Simulation summary

We ran rVV10 on Ta2Se (P4/nmm) (-1.6% uniaxial strain along [110]) (remark: without LO-TO splitting) and found that its highest Γ-point phonon frequency is 201 cm-1. When ScAu5 (F-43m, No. 216) is calculated with DFT-PBEsol (remark: without LO-TO splitting), the highest Γ-point phonon frequency is 254 cm-1.